Calculated properties

PET-OMat-S (machine-learned potential) predicts that Pt4Pd2GeSi2 (space group Immm) has a shear modulus (Hill average) of 50.09 GPa, a Young's modulus (Hill average) of 137.0 GPa, a Poisson's ratio (Hill average) of 0.367, a longitudinal speed of sound in a polycrystal of 4.316 km/s, a transverse speed of sound in a polycrystal of 1.977 km/s and an elastic Debye temperature of 262.4 K. GGA-PBEsol predicts that Si5GeN8 (space group Cc) has a shortest distance from Si to its first shell of neighbours of 1.727 Å and a longest distance from Si to its first shell of neighbours of 1.766 Å.